transition-state theory on rev-vdW-DF2//r2SCAN+rVV10 predicts that the etch step (*O)3Si(OH) + HCOOH(g) → (*O)2Si(OCHO)(OH) + *OH (HCOOH breaking the Si-O back bond) on α-cristobalite SiO2(101) surface with 4.9 single silanols/nm² (cell area 1.63 nm²) (remark: r2SCAN+rVV10 missed its lab check on barriers) has a log10 of the rate of crossing the barrier in s⁻¹ (from the gas at 1 Torr, per free site, 250 °C) of -7.9, a log10 of the rate of crossing the barrier in s⁻¹ (from the gas at 1 Torr, per free site, 600 °C) of -4.5, a log10 of the rate constant of crossing the barrier in s⁻¹ (from the adsorbed state, 25 °C) of -14.5, a log10 of the rate constant of crossing the barrier in s⁻¹ (from the adsorbed state, 250 °C) of -3.2 and a log10 of the rate constant of crossing the barrier in s⁻¹ (from the adsorbed state, 600 °C) of 2.9.
transition-state theory on ωB97M-V//r2SCAN+rVV10 with a CCSD(T) cluster correction gives the reaction GaCl3(g) + H* → GaCl2* + HCl(g) (exchange with a surface group; the two bonds swap partners) at a surface Si atom on Si(111):H (1.15 nm² supercell) (remark: not checked against measurements) a log10 of the rate of crossing the barrier in s⁻¹ (from the gas at 1 Torr, per free site, 400 °C) of -5.5, a log10 of the rate of crossing the barrier in s⁻¹ (from the gas at 1 Torr, per free site, 600 °C) of -3.7, a log10 of the rate of crossing the barrier in s⁻¹ (from the gas at 1 Torr, per free site, 800 °C) of -2.4, a log10 of the rate of crossing the barrier in s⁻¹ (from the gas at 1 Torr, per free site, 1000 °C) of -1.6, a log10 of the rate constant of crossing the barrier in s⁻¹ (from the adsorbed state, 400 °C) of 1.6 and a log10 of the rate constant of crossing the barrier in s⁻¹ (from the adsorbed state, 600 °C) of 4.2.